First-principles data

Task: estimate the B3LYP-D4/C-PCM result for the second transition structure in the reaction where HF cleaves the Si–N bond of SiF3–NHSiH3 (a molecular model of silicon nitride) in water (4 further explicit waters, etchant at 1 mol/L, associative path; at this point: H transfer).
Answer: Si–N(leaving group) distance 1.789 angstrom and imag. freq. (abs. value) 947 cm-1

Q: What does r²SCAN give for an In atom (with a share of the trapped electrons; neighbours O at 2.10, 2.18, 2.29, 2.35 and 2.39 Å; nearest metal In at 2.79 Å; 2.73 Å from the defect) at interstitial H (charge -1; as a hydroxyl; nearest metals Ga at 2.3 Å, Ga at 2.6 Å, In at 2.6 Å, Ga at 2.7 Å and In at 2.7 Å) in amorphous indium-gallium oxide (1:1 In:Ga) (remark: such values missed their lab check, which had only other elements; a learned potential made the glass; metals trap two of the electrons, and in HSE06 such forms are almost never as stable as charge +1; includes a lasting rearrangement of the glass)?
A: The C_Q (e²qQ/h) of ¹¹⁵In is -342 MHz and the quadrupole asymmetry parameter η is 0.43.

Q: What does HSE06 give for As substituting for Si complexed with vanadium substituting for Si in 4H-CSi (4H polytype, charge 0, spin 1, on the hexagonal site of Si and the quasi-cubic site of Si, about Cs symmetry, nucleus: Si with 4 C at 1.85 to 1.91 Å, 3.01 Å from the atom with the most spin)?
A: The net spin within the atom's Voronoi cell is 0.008 electrons, the s-orbital spin population in the atom's PAW sphere is 0.004 electrons and the N_p↑ − N_p↓ in the atom's PAW sphere is 0.004 electrons.

Task: estimate the PBEsol on HSE06 geometries result for Au substituting for Ti in tetragonal O3SrTi (charge 0, spin 1/2, about C1 symmetry, nucleus: Au with 6 O at 1.98 to 2.15 Å, part of the defect and with the most spin) (remark: transition-metal guests' couplings missed their lab check; this charge is never the stable one; some of the distortion may be the host's own; the orbital term is left out, and may be large).
Answer: ¹⁹⁷Au isotropic hyperfine coupling constant -22.3 MHz and ¹⁹⁷Au anisotropic hyperfine coupling b (A_∥ = a + 2b) 18.1 MHz

Task: estimate the r²SCAN result for a Zn atom (bonded to 4 O; 3.84 Å from the defect) at an O vacancy (charge 0; the missing O was bonded to 1 In, 1 Ga and 2 Zn; nearest metals In at 1.6 Å, Ga at 1.9 Å, Zn at 2.1 Å, Zn at 2.1 Å and Zn at 3.5 Å) in amorphous indium gallium zinc oxide with an atomic ratio of In:Ga:Zn = 1:3:6 (remark: not checked against measurements; a learned potential made the glass; with the core hole its sign may differ).
Answer: initial-state Zn 1s core-level binding energy shift relative to the Zn average in the defect-free film -0.18 eV and Zn 1s binding energy shift without final-state effects, relative to the same atom in the absence of the defect -0.08 eV

Q: What does r²SCAN-D4/SMD//B3LYP-D4 with no outer waters give for the aqueous equilibrium [MoO3(OH)]⁻ + C4H6O5 ⇌ [MoO2(C4H4O5)(OH)(H2O)]⁻ (ligand, in any protonation state: L-malate) (remark: not checked against measurements, and ωB97M-V/SMD's mean absolute error on binding constants is 9.3 log units)?
A: The decadic logarithm of K_eq at 25 °C is 4.0.

Q: What does r²SCAN+rVV10 give for the reaction Ge-S + NH3 → Ge-NH2 + H-S of one molecule with one Ge-S bond in GeS2 glass (one bond selected for low E_TS, r = 2.14 Å, CN(attacked Ge) = 3 S, CN(leaving S) = 2 Ge, θ(Ge–S–Ge) = 100°) (remark: a learned potential made the glass)?
A: The zero-point correction ΔE_ZPE for the intact molecule adjacent to the bond before reaction (vs. isolated molecule and pristine glass) is 0.12 eV.

Q: What does r²SCAN+rVV10 give for SiH3(NMe2) adsorbed on α-quartz SiO2(10-10) with 7.6 vicinal silanols per nm² (non-dissociative adsorption, θ = 0.76 nm⁻²)?
A: The O-H(surf)···N hydrogen bond length (shortest, H···N) is 1.57 angstrom, the largest Si-N bond length change upon adsorption is 0.039 angstrom and the largest C-N bond length change upon adsorption is 0.023 angstrom.

Task: estimate the HSE06 on r²SCAN geometries result for an O atom (bonded to 1 In and 2 Ga; 2.85 Å from the defect) at an O vacancy holding one H (charge -1; as H on metal; the missing O was bonded to 1 In and 2 Ga; nearest metals Ga at 1.4 Å, Ga at 1.6 Å, In at 2.4 Å, Ga at 2.9 Å and Ga at 3.4 Å) in amorphous In-Ga oxide (In:Ga = 1:5) (remark: such values missed their lab check; a learned potential made the glass; metals trap two of the electrons, and in HSE06 such forms are almost never as stable as charge +1).
Answer: nuclear quadrupole coupling constant C_Q of ¹⁷O 6.07 MHz

Q: What does transition-state theory with Eckart tunneling on CCSD(T)//ωB97X-D3(BJ) give for the gas-phase conversion of Hf(OH)I3 to Hf(OH)2I2 via protonolysis by H2O with release of HI (remark: the same calculation in ωB97M-V missed its lab check on rates; its basis overbinds saddles with such heavy atoms, so the barrier is probably too low)?
A: The log10 of the bimolecular rate constant in cm³/(molecule·s) at 100 °C (high-pressure limit) is -16.5, the log10 of the bimolecular rate constant in cm³/(molecule·s) at 200 °C (high-pressure limit) is -15.7, the log10 of the bimolecular rate constant in cm³/(molecule·s) at 300 °C (high-pressure limit) is -15.1 and the log10 of the bimolecular rate constant in cm³/(molecule·s) at 400 °C (high-pressure limit) is -14.7.

Task: estimate the HSE06 on r²SCAN geometries result for an H atom (of a hydroxyl; nearest O at 0.970 and 2.41 Å; its O has In at 2.21 Å (which has 6 O), In at 2.30 Å (5 O), In at 2.37 Å (6 O)) at interstitial H (charge +1; as a hydroxyl; nearest metals In at 2.6 Å, In at 2.6 Å, In at 2.9 Å, In at 3.4 Å and In at 3.5 Å) in amorphous indium-zinc oxide (2:1 In:Zn) (remark: such values missed their lab check, which had only other elements; a learned potential made the glass).
Answer: NQCC C_Q for ²H 0.293 MHz and quadrupole asymmetry parameter η 0.06

Task: estimate the LAK with a full core hole on r²SCAN geometries result for an O atom (neighbours Ga at 1.77 Å (which has 3 O), Zn at 1.96 Å (4 O), In at 2.19 Å (5 O); 3.48 Å from the defect) at an O vacancy (charge +2; the missing O was bonded to 1 Ga and 2 Zn; nearest metals Zn at 2.2 Å, Ga at 2.7 Å, Zn at 2.8 Å, Zn at 3.0 Å and Ga at 3.5 Å) in amorphous InGaZnO4 generated with a cooling rate of 3 K/ps (smeared by 1 eV, energy axis anchored to the peak position measured for ZnO) (remark: such values missed their lab check; a learned potential made the glass; includes a lasting rearrangement of the glass).
Answer: O K-edge XANES peak energy (peak 5 of 5) 545.5 eV

Q: What does PBEsol on HSE06 geometries give for Ge substituting for Y complexed with N substituting for O in cubic O3Y2 (charge +1, spin 1/2, on the Y site with 6 O at a mean 2.28 Å, about C1 symmetry, nucleus: O with 4 Y at 2.25 to 2.32 Å, 3.12 Å from the atom with the most spin)?
A: The isotropic part of the ¹⁷O hyperfine tensor is -1.40 MHz, the A_dip(¹⁷O) (A∥ = A_iso + 2A_dip) is -2.35 MHz, the C_Q(¹⁷O) is -0.93 MHz and the net spin within the atom's Voronoi cell is 0.014 electrons.

Task: estimate the r²SCAN+rVV10 result for the reaction B-O + H2 → B-H + H-O of one molecule with one B-O bond in borosilicate glass with four B to 15 Si (modelled as Si30B8O72) (at one 1.37 Å bond picked for a low transition state, with the attacked B bonded to 3 O, and the leaving O to 1 B and 1 Si at an angle of 125° to the bond, with the molecule beside it, before it reacts) (remark: the glass is a bond-switching model).
Answer: B···O separation of the attacked centre and the leaving atom 1.37 angstrom, distance of the molecule's attacking hydrogen atom from the attacked boron atom 2.93 angstrom, d(H_attacking–H_transferred) 0.74 angstrom and r(leaving O···transferred H) 3.15 angstrom

Q: What does harmonic transition-state theory on optB88-vdW//rev-vdW-DF2 give for the reaction RuH(PF3)2* → RuH(PF3)* + PF3* on Ru/Si-terminated CsCl-type RuSi(110) precovered with 12.3 Si per nm² (0.97 nm² cell) (remark: the same calculation in rev-vdW-DF2 missed its lab check on clean surfaces' barriers; the surface itself rearranges)?
A: The log10 of the rate constant of the forward reaction in s⁻¹ at 200 °C is 2.5, the log10 of the rate constant of the forward reaction in s⁻¹ at 300 °C is 4.4, the log10 of the rate constant of the forward reaction in s⁻¹ at 400 °C is 5.8 and the log10 of the reverse rate constant in s⁻¹ at 300 °C, per site at unit coverages is 7.6.

Task: estimate the RPBE at r²SCAN's lattice result for N substituting for O complexed with Sc substituting for Hf in hafnium zirconium oxide HfZrO4 (Pc) (polar orthorhombic phase, alternating Hf and Zr (001) planes, 0 charge state, 3-fold coordinated O site, C1 symmetry).
Answer: nitrogen–oxygen bond distance in the defect center 1.528 angstrom

Task: estimate the optB86b-vdW on r²SCAN geometries result for Na diffusing by the vacancy mechanism in orthorhombic molybdenum nitride MoN (Pnma) (on the Mo site, paired with a V_Mo, axes b < c < a) (remark: the same calculation in r2SCAN missed its lab check; the perfect host can distort, which makes this less sure; a structure wasn't relaxed in its final electronic state).
Answer: diffusion activation energy at constant vacancy concentration 2.72 eV

Task: estimate the rev-vdW-DF2//r²SCAN+rVV10 result for the reaction CoCl2(NH3)2* + 2 H* (on O) → Co vacancy holding 2 H + CoCl2(NH3)2(g) at a top Co atom (originally bonded to 5 O) on pristine CoO(100) surface (1.42 nm² slab cell) (remark: not checked against measurements; a structure isn't fully relaxed; another spin state is close in energy; its electronic state is in doubt).
Answer: energy required for desorption of the etch product 2.17 eV

Q: What does PBEsol on HSE06 geometries give for substitutional B complexed with substitutional S in Ge (at the measured lattice, charge 0, spin 1/2, about Cs symmetry, nucleus: Ge with 4 Ge at 2.42 to 2.44 Å, 2.42 Å from the atom with the most spin)?
A: The net spin within the atom's Voronoi cell is 0.035 electrons.

Task: estimate the PBEsol ΔSCF on r²SCAN+rVV10 geometries result for a W atom (in Cl5W; bonded to 5 Cl, and to Co and Si of the surface) of reacted WCl6 (split into Cl5W (on Co and Si) and Cl (on Si)) on (111)-oriented CoSi2 with a bare surface ending in the atomic planes Si, Co, Si (adsorbate coverage of 0.91 per nm²) (remark: its lab check passed, but had no case like this; its calibration, in a metal, may not carry over; other products may be lower; less sure for a transition metal in a compound).
Answer: W 4f7/2 BE (vs. E_F, one-point calibration to experiment) 32.37 eV

Q: What does PBEsol give for polar orthorhombic (Pca21) ZrO2 with Sc on 12.5% of the cation sites and Mo on 6.25% of the cation sites (stress-free, one quasi-random Zr26Sc4Mo2O64 cell, uniform polarization reversal with the polar and spacer layers swapping roles) (remark: the same calculation in r2SCAN+rVV10 missed its lab check; another path to the same state is lower; real films switch at far lower fields)?
A: The intrinsic coercive field for forward switching, from the steepest slope of the energy path is 10.2 MV/cm and the backward-switching intrinsic E_c, from the steepest gradient of the energy–polarization path is 11.1 MV/cm.

Q: What does r²SCAN give for Re (P63/mmc) (in tension along [10-10], other stresses relaxed) (remark: in r2SCAN the structure is unstable, or nearly so, even before it's strained)?
A: The [-12-10] lateral strain at a longitudinal tensile strain of 1% is -0.4 %, the [-12-10] lateral strain at a longitudinal tensile strain of 2.5% is -0.9 %, the [-12-10] lateral strain at a longitudinal tensile strain of 5% is -1.5 %, the [-12-10] lateral strain at a longitudinal tensile strain of 7.5% is -2.1 %, the [-12-10] lateral strain at a longitudinal tensile strain of 10% is -2.6 % and the [-12-10] lateral strain at a longitudinal tensile strain of 12.5% is -2.9 %.

Q: What does rev-vdW-DF2 give for an ordered monolayer of the alkyne C20H38 (R-C≡CH → RCC* + ½ H2, R = octadecyl) on adsorbate-free Al(111) surface (4.15 molecules/nm², 2 per cell) (remark: not checked against measurements)?
A: The work function Φ of the uncoated substrate is 4.25 eV.

Task: estimate the PBEsol (partly with r²SCAN force constants) + T-matrix and Boltzmann transport result for substitutional La in cubic diamond (C) (charge state q = 0, spin S = 1/2, defect density 1×10²⁰ cm⁻³, relaxation time approximation at 300 K) (remark: the same calculation in r2SCAN missed its lab check; leaves out scattering by the defect's spin or reorientation; rough, as its electronic state depends on the k-points; the force constants are rough; sensitive to a small gap between the defect's levels).
Answer: frequency below which phonons contribute 50% of κ_L 12 THz and phonon mean free path ℓ at which the normalised accumulated κ is 50% 120 nm

Task: estimate the r²SCAN result for Ta migration by the interstitial mechanism in HfB2 (P6/mmm).
Answer: QTAIM (Bader) net atomic charge of Ta at the saddle point 0.34 e, m_Ta at the TS 0 μB, saddle-point relaxation volume 31.8 Å3, closest Ta-B contact in the saddle-point configuration 2.11 angstrom and closest Ta-Hf contact in the saddle-point configuration 2.58 angstrom

Q: What does r²SCAN give for Ag segregated at the Σ5 (310)[001] symmetric tilt grain boundary in bcc W (0.79 nm² per solute atom) (remark: not checked against measurements)?
A: The ΔE_seg,FS from substitutional bulk W, minimum-energy site on either fracture surface, negative if bound is -3.24 eV.

Task: estimate the HSE06 on r²SCAN geometries result for a Ga atom (bonded to 4 O; 3.75 Å from the defect) at an O vacancy (charge +2; the missing O was bonded to 2 Ga and 1 Zn; nearest metals Zn at 2.2 Å, Ga at 2.7 Å, Ga at 3.3 Å, Ga at 3.5 Å and Zn at 3.5 Å) in amorphous gallium-zinc oxide (2:1 Ga:Zn) (remark: such values missed their lab check; a learned potential made the glass).
Answer: nuclear quadrupole coupling constant C_Q of ⁷¹Ga -14.4 MHz

Task: estimate the r²SCAN result for W_Ti-doped TiO2 anatase (I41/amd) at 3.12% Ti-site occupancy (9.1×10^20 cm^-3) (periodic dopants in charge state q = 0, undoped lattice parameters from r2SCAN, w/o SOC) (remark: the same calculation in HSE06 missed its lab check; the Fermi level is uncertain).
Answer: E_F relative to the VB edge 3.073 eV

Q: What does r²SCAN with semicore states give for an O atom (bonded to 1 Ga and 3 Zn at 1.88 to 2.27 Å) in amorphous Ga-Zn oxide (Ga:Zn = 1:1) (defect-free, quenched sample 5) (remark: such values missed their lab check; a learned potential made the glass)?
A: The nuclear quadrupole coupling constant C_Q of ¹⁷O is -3.76 MHz.

Task: estimate the r²SCAN+rVV10 result for a w-Al0.67Sc0.33N(0001) capacitor (Pt(111) electrodes, shorted, V = 0) (8 cation planes thick, ordered alloy with zigzag chains of the rarer cation, fcc Pt strained to fit the film, abrupt single-domain model, polarized from bottom to top, with one added H atom in the layer of cation plane 3 from the bottom, one per 55 Å², neutral cell) (remark: not checked against measurements).
Answer: distance from the added H to the nearest Sc after relaxation 2.18 angstrom, distance from the added H to the nearest N after relaxation 1.03 angstrom and distance from the added H to the nearest Al after relaxation 2.10 angstrom

Task: estimate the HSE06 result for interstitial-type H defect near the interface of an orthorhombic Hf0.5Zr0.5O2(100) layer on non-crystalline SiO2 (1.8 Å inside a-SiO2 from interface 1, coordinated by 1 O (q = +1) or 1 Si (q = -1)) (remark: one site in one model; its depth differs with its charge; this method missed its lab check).
Answer: CTL (+1/-1) relative to the o-Hf0.5Zr0.5O2 VBM 4.09 eV, (+1/-1) transition level below the conduction band minimum of orthorhombic Hf0.5Zr0.5O2 1.48 eV, trap energy E_T − E_V for the +1/-1 transition, with respect to the a-SiO2 valence band 4.61 eV and energy from the +1/-1 transition level up to the amorphous SiO2 CBM 2.86 eV

Task: estimate the r²SCAN+rVV10 result for the band of the N-N stretch of NH2 bonded to N (one mode per cell) at the reacting site after the step N-MoF5* + N2H4 → N-MoF4(NHNH2)* + HF (earlier: MoF6 binds at N-H and loses F as HF; one surface proton had also moved) on β-Si3N4(0001) functionalized with NH2 at 6.0/nm² and NH at 6.0/nm² (1.5 nm² per periodic cell) (remark: not checked against measurements; the product may have lower forms).
Answer: IR intensity per cell from the dynamic dipole normal to the surface 2.0 km/mol